crystal  system  theory  remark  migration barrier of the interstitial B (along [-101]) [eV]  migration barrier of the interstitial B (along [1-21]) [eV]
diffusion of B along the Cu(111)–TaN(0001) coincidence boundary, with N-terminated WC-type TaN  lattices matched 4:3 by surface cells, in-plane rotation 30°, TaN lattice strained to fit by -0.6% and -0.6%  PBEsol  the same calculation in r2SCAN missed its lab check; an idealized interface  1.16  1.16